First-principles data

We ran DD-PBE0 on r2SCAN+rVV10 geometries on the rutile polymorph of TiO2 (epitaxial (001) film, -1% in-plane biaxial strain, P42/mnm symmetry) (remark: not checked against measurements) and found that its computed band gap is 3.00 eV.
We ran CCSD(T)//ωB97X-D3(BJ) on the gas-phase ion-pair formation e⁻ + BMe2Br → BMeBr⁺ + CH3⁻ + e⁻ (remark: not checked against measurements) and found that its thermochemical threshold energy at 0 K is 11.02 eV.
We ran ωB97M-V//ωB97X-D3(BJ) on the gas-phase ion-pair formation e⁻ + c-C5HF7 → C5F7⁺ (SMILES FC1=[C]C(F)(F)C(F)(F)C1(F)F) (rearranged) + H⁻ + e⁻ (parent molecule: 1,3,3,4,4,5,5-heptafluorocyclopentene) (remark: not checked against measurements) and found that its thermochemical threshold energy at 0 K is 12.25 eV.
We ran DFT-r2SCAN on glide on (11-22) with slip vector 1/3[-1-123] in boron nitride in P6_3mc, #186 (glide plane in the 0.82 Å interlayer gap) (remark: not checked against measurements) and found that its unstable stacking fault energy (relaxed only along the normal) is 7121 mJ/m², its fraction of the slip at the energy's maximum (relaxed only along the normal) is 0.75 and its greatest restoring stress (relaxed only along the normal) is 104.82 GPa.